Computed values

Ag1 Cl6 Cu1 Np1 [#163] by r²SCAN+U+rVV10 → magnetic moment at the Np site 2.89 μB